1. Ti2I3Br3 (Amm2): r2SCAN+D3(BJ) E_f -1.42 eV atom⁻¹
2. Ni3Zn3Ga2 (Pmmm): GGA-PBEsol E_f -0.25 eV atom⁻¹
3. tetragonal AgBGeS₄ (I4̄, #82): PET-MAD-S 1.6 (machine-learned potential) E_f -0.42 eV atom⁻¹
4. hexagonal zirconium monosulfide (P6̄2m, #189): MS0 E_f -1.46 eV atom⁻¹